Q: What does ωB97M-V//ωB97X-D3(BJ) give for gaseous CF3?
A: The ground-state spin multiplicity is 2.

Q: What does ωB97M-V//ωB97X-D3(BJ) give for gaseous WO2F⁺ (cation of: fluorodioxotungsten)?
A: The ground-state spin multiplicity is 1.

Q: What does ωB97M-V//ωB97X-D3(BJ) give for gaseous IrH⁺ (cation of: iridium monohydride)?
A: The ground-state spin multiplicity is 4.

Task: estimate the ωB97M-V//ωB97X-D3(BJ) result for gaseous Mo(OAc)3 (name: tris(acetato)molybdenum).
Answer: ground-state spin multiplicity 4

Task: estimate the ωB97M-V//ωB97X-D3(BJ) result for gaseous MoCl(OMe) (name: chloro(methoxo)molybdenum).
Answer: ground-state spin multiplicity 5

Q: What does ωB97M-V//ωB97X-D3(BJ) give for gaseous CoH(acac) (acac: acetylacetonate)?
A: The ground-state spin multiplicity is 4.

Task: estimate the ωB97M-V//PBE0-D3(BJ) result for gaseous WCl5(NMe3).
Answer: ground-state spin multiplicity 2

Task: estimate the ωB97M-V//PBE0-D3(BJ) result for gaseous [WMe5]2.
Answer: ground-state spin multiplicity 1

Q: What does ωB97M-V//ωB97X-D3(BJ) give for gaseous Co(OSi(OH)3)(CO)2?
A: The ground-state spin multiplicity is 3.

Q: What does ωB97M-V//ωB97X-D3(BJ) give for gaseous RuCl2(CO)2⁻ (anion of: dicarbonyldichlororuthenium)?
A: The ground-state spin multiplicity is 2.

Task: estimate the ωB97M-V//ωB97X-D3(BJ) result for gaseous NCl2⁺ (cation of: nitrogen dichloride).
Answer: ground-state spin multiplicity 1

Task: estimate the ωB97M-V//ωB97X-D3(BJ) result for gaseous VCl3I⁻ (anion of: trichloroiodovanadium).
Answer: ground-state spin multiplicity 3